Simulation summary

1. Q³ α-cristobalite SiO2(101) surface (4.9 SiOH nm⁻²), band of the N-H stretch of hydrogen-bonded NH2 bonded to Mo (one mode per cell) at the reacting site after the step O-MoOCl3* + NH3 → O-MoOCl2(NH2)* + HCl (earlier: MoOCl4 binds at O-H and loses Cl as HCl), in-plane cell area of 1.6 nm²: rev-vdW-DF2 (remark: not checked against measurements; the product may have lower forms) infrared intensity per cell for polarization perpendicular to the surface 67 km/mol